First-principles data

| formula | case | method | remark | result |
|---|---|---|---|---|
| borophosphosilicate glass (Si28B6P4O75, B:P:Si = 3:2:14) | one Xe atom, at the bottleneck of one simulation cell, centered 1.57 Å from the nearest atom of the unperturbed glass, shortest guest–host contact Xe···O 2.83 Å | rev-vdW-DF2 on r²SCAN+rVV10 geometries | not checked against measurements; the glass is a bond-switching model; a lower path may be missing | permeation energy barrier ΔE_perm (top of the easiest pathway through the glass, with the free gas as zero) 2.33 eV; diffusion energy barrier ΔE_diff (top of the easiest pathway through the glass, with the lowest-energy site as zero) 2.28 eV |
| organosilicate glass (SiCOH) with two methyl groups to three Si (modelled as Si27C18O45H54) | one H2O molecule, at one cell's bottleneck, centred 2.19 Å from the nearest atom of the undisturbed glass, closest contact H to H 2.23 Å | r²SCAN+rVV10 | not checked against measurements; the glass is a bond-switching model; a lower path may be missing; the top is approximate, as no saddle converged | permeation energy barrier ΔE_perm (top of the easiest pathway through the glass, with the free gas as zero) -0.22 eV; diffusion energy barrier ΔE_diff (top of the easiest pathway through the glass, with the lowest-energy site as zero) 0.29 eV; ZPE-corrected minus uncorrected permeation barrier 0.03 eV |
| FSG (SiOF) with 7 at.% F (modeled as Si36F8O68) | one HF molecule, one amorphous cell, at its Si6O6 ring bottleneck, nearest atom 2.26 Å from the center in the gas-free matrix, minimum penetrant–matrix distance H–O 1.56 Å | rev-vdW-DF2 on r²SCAN+rVV10 geometries | not checked against measurements; the glass is a bond-switching model | permeation energy barrier ΔE_perm (top of the easiest pathway through the glass, with the free gas as zero) 0.19 eV; diffusion energy barrier ΔE_diff (top of the easiest pathway through the glass, with the lowest-energy site as zero) 0.63 eV |
| amorphous phase of HfO2 | one N2 molecule, at the bottleneck of one simulation cell, centered 1.35 Å from the nearest atom of the unperturbed glass, shortest guest–host contact N···O 2.12 Å | r²SCAN on r²SCAN+rVV10 geometries | not checked against measurements; a learned potential made the glass; bonds of the glass change; for the intact gas, which may also react with the glass; the gas reacts beyond the saddle; a lower path may be missing | permeation energy barrier ΔE_perm (top of the easiest pathway through the glass, with the free gas as zero) 6.59 eV; diffusion energy barrier ΔE_diff (top of the easiest pathway through the glass, with the lowest-energy site as zero) 4.55 eV |